Within r2SCAN+rVV10, RbCuSe4 (rubidium copper selenide) (P212121) is found to have a V/N of 26.5 A^3/atom.
Ti5In2Sn intermetallic (I4/mmm) was studied in DFT (r2SCAN), where its V/N equals 18.6 A^3/atom.